Simulation summary

- Mo (molybdenum) in Im3̄m, #229, substitutional-interstitial Cl-N pair (Cl on the Mo site), supercell of 108 sites, d_pair = 3.79 Å, no host neighbors in common, CN(N–Mo) = 6: RPBE on rescaled r2SCAN geometries (remark: not checked against measurements; the interaction reaches far, so further shells and periodic images may matter) binding energy (positive if they attract) 0.272 eV
- Ru (ruthenium) in P6₃/mmc, #194, F-S pair, with F off-centre on a vacant Ru site and S on the Ru site,, 2.59 Å pair in a 96-site cell, parent sites 2.71 Å apart, no host atom common to both first shells, F–Ru coordination number 3: DFT-r2SCAN (remark: this method missed its lab check on indium's pairs in Cu and Ag; may include binding to the vacancy beside F; the interaction reaches far, so further shells and periodic images may matter) binding energy (positive if they attract) 1.086 eV